Calculations on Pd5Cu2Au5 in C2/m with DFT (r2SCAN) yield a bare plasma frequency ω<sub>pl</sub> of 5.54 eV, an RMS Fermi velocity of 7.10 ×10⁵ m/s, a λ × ρ<sub>0</sub> of 12.3 ×10⁻¹⁶ Ω m², a minimum plasma energy ħω_p of 5.13 eV, a highest plasma frequency ω<sub>p</sub> in any direction of 5.90 eV and a product of bulk resistivity and mean free path (ρ<sub>0λ</sub>) along the optimal axis of 10.8 ×10⁻¹⁶ Ω m².